Calculated properties

compound & space group & theory & remark & energy of mixing from Ti4NbN5 and Ti4WN5 in the I4/mmm structure [meV/atom] \\
\hline
Ti8NbWN10 & Cmmm & r²SCAN & doubtful: the cell and its end members may not have kept one structure & -1.895 \\